Calculated properties

Ir2ZnZr in #123; r2SCAN; shear modulus: 84 GPa; Young's modulus: 222 GPa
InPd2Y in #139; r2SCAN; shear modulus: 33 GPa; Young's modulus: 91 GPa
Li2GaRhTi2O8 in P43212; r2SCAN; shear modulus: 60 GPa; Young's modulus: 157 GPa
Fe7InS32Sc15Sr in #8; r2SCAN; shear modulus: 33 GPa; Young's modulus: 86 GPa
AsTe2 in #12; r²SCAN+rVV10; shear modulus: 14 GPa; Young's modulus: 36 GPa
Ti5V4C6 in P21/m; r2SCAN; shear modulus: 130 GPa; Young's modulus: 318 GPa
PrAl2Si2 in P-3m1; r2SCAN; shear modulus: 45 GPa; Young's modulus: 113 GPa
Ba2Ge3Pt3 in #193; r²SCAN+rVV10; shear modulus: 27 GPa; Young's modulus: 71 GPa
BaBi2O4 in C2/c; r²SCAN+U; shear modulus: 11 GPa; Young's modulus: 27 GPa
O2Rb2Sn in #19; r2SCAN; shear modulus: 14 GPa; Young's modulus: 35 GPa
ScTc2Ti2 in #166; r2SCAN; shear modulus: 67 GPa; Young's modulus: 174 GPa
BeCaGe in #129; r2SCAN; shear modulus: 48 GPa; Young's modulus: 115 GPa